Simulation summary

With r2SCAN+rVV10, we obtain for a (001)-oriented surface of orthorhombic BaNiSi in Cmce (thickness t = 11.3 Å) a vacuum work function of 3.92 eV.

Calculations on a 2D slab of trigonal Zr3S5Te in P31m (number of layers: 1) with r2SCAN+D3(BJ) yield a CBM depth below vacuum of 5.10 eV.

With WC, we obtain for the neutral iodine self-interstitial (I_{i}) in trigonal ScPbIO6 in P312 (relative to the pure elements, supercell of 27 atoms) (remark: doubtful: it includes the strain energy of another functional's geometry) an E_f of 2.11 eV.

With LDA, we obtain for an aluminum atom occupying a titanium lattice site (Al_{Ti}) in corundum-type Ti2O3 in R-3c (substitution level 1/16) an electronic DOS in a window of about ±0.4 eV centered on the Fermi energy of 0.532 states/eV per atom.

With PBEsol, we obtain for a manganese atom occupying a zinc lattice site (Mn_{Zn}) (site 1 of 2) in triclinic BeCd3Zn2Te6 in P1 (substitution level 1/4) a M_tot per cell of 5 μ_B and a highest spin magnetic moment among all atomic sites of 4.244 μ_B.

Calculations on a sheet of NbPo2H in R3m (3 layers) with HISS yield an E_vac − E_VBM of 4.71 eV.

Calculations on the (010) surface of ScCoTiSi2 in C2/m (5.8 Å film) with HSE06 yield a theoretical bandgap energy of 0.00 eV.

Calculations on rhombohedral CaPdCuGa in R3m with HSE06 yield an electronic DOS in a window of about ±0.4 eV centered on the Fermi energy of 0.371 states/eV per atom.

Calculations on a (110)-oriented surface of tetragonal Hf2Ti3CN4 in I4mm (thickness t = 8.7 Å) with HSE06 (remark: doubtful: it includes the strain energy of another functional's geometry) yield a surface energy σ of 1.39 J/m².

Calculations on a (001)-oriented surface of monoclinic NaVF4 in P2_1/c (thickness t = 7.3 Å) with HSE06 yield a surface energy σ of 0.51 J/m².

With r2SCAN+SOC, we obtain for a neutral palladium-site vacancy (V_{Pd}) in tetragonal Pt6PdSn in P4/mmm (supercell size: 32 atoms) an electronic DOS in a window of about ±0.4 eV centered on the Fermi energy of 0.920 states/eV per atom.

Calculations on hexagonal Co5Ni in P-62m with PET-OMat-S (machine-learned potential) yield a lowest optical-branch frequency at the BZ center (negative for an imaginary mode) of 159.3 cm-1.

With vdW-DF-C09, we obtain for a sulfur atom occupying an oxygen lattice site (S_{O}) (site 3 of 7) in triclinic SrHgAs2O7 in P-1 (S doping level: 3.57%) a theoretical largest eigenvalue gap in the neighborhood of the Fermi level of 1.414 eV and a theoretical energy gap between occupied and unoccupied states of 1.414 eV.

With HSE06, we obtain for Co substituting for Fe (12-fold site) in Fe5GaP in P4/mmm (1 in 20) an electronic DOS in a window of about ±0.4 eV centered on the Fermi energy of 0.349 states/eV per atom, a near-EF spin polarization of -16.95 %, a M_tot per cell of 58.25 μ_B and a highest spin magnetic moment among all atomic sites of 3.116 μ_B.

Calculations on In6Ga12As3Bi2Sb13 in P3 (far pair) with r2SCAN (remark: doubtful: the reference from which the result counts may be unsound) yield a pair interaction energy (negative = attractive) of -0.059 eV.

Calculations on a (11-20)-oriented surface of hexagonal YSeF in P6_3/mmc (thickness t = 9.9 Å) with HISS (remark: doubtful: it includes the strain energy of another functional's geometry) yield a surface energy σ of 0.78 J/m².

Calculations on a neutral chromium-site vacancy (V_{Cr}) in tetragonal CrGa3 in P4_2/mnm (supercell size: 32 atoms) with HSE06 yield a theoretical energy gap between occupied and unoccupied states of 0.153 eV.

With r2SCAN, we obtain for an arsenic atom occupying a phosphorus lattice site (As_{P}) (site 7 of 7) in monoclinic ordered In0.625Al0.375P0.875Sb0.125 in Pm (substitution level 1/14) a theoretical largest eigenvalue gap in the neighborhood of the Fermi level of 1.123 eV and a theoretical energy gap between occupied and unoccupied states of 1.123 eV.

Calculations on a (0001)-oriented surface of hexagonal Mg2PtSn in P6_3/mmc (thickness t = 8.4 Å) with mTASK yield a vacuum work function of 1.52 eV.

With PBEsol, we obtain for an indium atom occupying a tin lattice site (In_{Sn}) (next to 3 Ge and 1 Si) in monoclinic SnGe4Si in Pm (substitution level 1/4) a substitutional energy of 0.34 eV.

With HISS, we obtain for a neutral bismuth-site vacancy (V_{Bi}) (12-fold site) in trigonal Au3Bi5Sb in P31m (supercell size: 27 atoms) an electronic DOS in a window of about ±0.4 eV centered on the Fermi energy of 0.401 states/eV per atom.

With HSE06, we obtain for Sc2Rh4ZnGe in C2/m (remark: doubtful: the average over energy may be far from the value at the Fermi level itself, and can even change the other way) an electronic DOS in a window of about ±0.4 eV centered on the Fermi energy of 0.154 states/eV per atom.

Calculations on a tin atom occupying an aluminum lattice site (Sn_{Al}) in cubic CoNiCuAl in F-43m (substitution level 1/8) with LDA (remark: doubtful: it includes the strain energy of another functional's geometry) yield a substitutional energy of 0.95 eV.

Calculations on a ruthenium atom occupying an iron lattice site (Ru_{Fe}) (13-fold site) in tetragonal ordered Fe2CoSn0.5Si0.5 in P-4m2 (substitution level 1/16) with r2SCAN yield a unit cell dimension a of 4.075 Å, a unit-cell parameter c of 5.881 Å, an average distance from the dopant site to its 13 nearest neighbors of 2.671 Å and a lattice volume change on a per-atom basis of 1.003 %.

With PBEsol, we obtain for the neutral phosphorus self-interstitial (P_{i}) in tetragonal ordered In0.25Al0.75P in P-4m2 (relative to the pure elements, supercell of 64 atoms) an E_f of 2.98 eV.

With PBEsol, we obtain for a tin atom occupying an arsenic lattice site (Sn_{As}) in tetragonal SrIr2As2 in I4/mmm (substitution level 1/10) an electronic DOS in a window of about ±0.4 eV centered on the Fermi energy of 0.408 states/eV per atom.

Calculations on monoclinic Ca3Ti5SbO12 in Cm (pair arrangement: intermediate) with r2SCAN+D3(BJ)-ATM yield an electronic DOS in a window of about ±0.4 eV centered on the Fermi energy of 0.364 states/eV per atom.

Calculations on a cadmium atom occupying a tin lattice site (Cd_{Sn}) in tetragonal Ga5AlSn in P4/mmm (substitution level 1/4) with HSE06 yield an electronic DOS in a window of about ±0.4 eV centered on the Fermi energy of 0.330 states/eV per atom.

Calculations on tetragonal Hf4SiP in P4/mcc with PBEsol yield a lowest optical-branch frequency at the BZ center (negative for an imaginary mode) of 110.7 cm-1.

With PET-OMat-S (machine-learned potential), we obtain for tetragonal ZrMoCr2C2 in P4mm an elastic stiffness constant C44 of 91.29 GPa, a Poisson's ratio (Voigt–Reuss–Hill average) of 0.271, a polycrystalline longitudinal sound velocity of 7.280 km s⁻¹, a polycrystalline shear wave velocity of 4.081 km s⁻¹ and a θD^el of 592.2 K.

With PBEsol+DMFT, we obtain for a 2D slab of trigonal Li2RuBr6 in P-31m (number of layers: 1) a largest screened d-shell local moment in the paramagnetic phase of 1.775 μ_B and a maximum instantaneous local moment of a d shell of 2.162 μ_B.

With r2SCAN, we obtain for a niobium atom occupying a tantalum lattice site (Nb_{Ta}) (12-fold site) in orthorhombic Ta3B4 in Immm (substitution level 1/15) a substitutional energy of -0.14 eV.